[r²SCAN] ZnMg2N2 in I4/mmm, No. 139: energy of formation = -0.7 eV per atom
[PBEsol+DMFT at 600 K, paramagnetic] RuSrKO4 in P4/nmm, No. 129, double counting: following, kelvin: 600: gap of the paramagnet by DMFT = 0.0 eV, paramagnet's largest lasting local moment along one axis by DMFT = 2.0 μB, largest instantaneous local moment along one axis by DMFT = 2.42 μB
[GGA-PBE] Sc5K3O9 in P-3m1, No. 164: volume = 15 Å³ per atom
[r²SCAN+D4] NbHfTe in P4/nmm, No. 129: volume = 23 Å³ per atom
[r²SCAN] Al8Fe4V in I4/mmm, No. 139: largest atomic moment = 2.39 μB, magnetisation = 0.30 T, size of the spin polarisation at Fermi level = 29 %, lead of parallel spins over the best other order = -101 meV per magnetic atom
[r²SCAN] TcLiO3 in R3c, No. 161: density = 5.17 g/cm³, energy above competing phases = 45 meV/atom, cohesive energy = 5.08 eV/atom, states at Fermi level = 0.32 per eV per atom
[r²SCAN] SrAuSn3 in I4mm: volume = 28 Å³ per atom
[GGA-PBEsol] K4CO5 in P-1, No. 2: energy of formation = -1.5 eV per atom
[r²SCAN+rVV10] Ti2HfN3Cl3 in Aea2, No. 41: volume = 19 Å³ per atom
[r²SCAN] Pt2InPb2 in P63/mmc: bulk modulus = 94 GPa
[r²SCAN+rVV10] BaGdCuTe3 in Cmcm: density = 6.57 g/cm³, cohesive energy = 4.49 eV/atom
[r²SCAN+U] Al2Be6O9 in Cm, No. 8: shear modulus = 101 GPa, Young's modulus = 252 GPa
[r²SCAN] Na4OI2 in I4/mmm: shear modulus = 14 GPa, Young's modulus = 36 GPa
[HSE] Dy2GeI2 in P-3m1, No. 164 (remark: 4f levels left out): calculated least direct gap = 0.89 eV
[GGA-PBE] Mn3Ni2F10 in C2/m, No. 12: energy of formation = -2.0 eV per atom
[r²SCAN] RbB6H in Pm-3m: shear modulus = 112.8 GPa, Young's modulus = 261 GPa
[HSE] thallium monofluoride (TlF) in Pbcm, No. 57: calculated least direct gap = 4.49 eV, density = 7.34 g/cm³ [experimental value: density 8.23 g/cm³ (277 K)]
[HSEsol] silver antimony diselenide (AgSbSe2) in P-3m1, No. 164: net moment = 0.0 μB per atom
[r²SCAN] caesium lithium molybdate (CsLiMoO4) in I-4, No. 82: volume = 22 Å³ per atom
[r²SCAN+U] Al2Mn3Si3O12 in Ia-3d, No. 230: net moment = 0.0 μB per atom
[HSE] Tl2CaO2 in P-3m1: calculated least direct gap = 2.53 eV
[r²SCAN] Sr(BrO3)2 in Fdd2: energy of formation = -0.7 eV per atom
[r²SCAN] ZnTiSc2N in P4/mmm, No. 123: density = 4.60 g/cm³, energy above competing phases = 33 meV/atom, cohesive energy = 4.83 eV/atom, states at Fermi level = 0.43 per eV per atom
[r²SCAN] Ga2Hf6CN in Fm-3m, No. 225: energy of formation = -0.7 eV per atom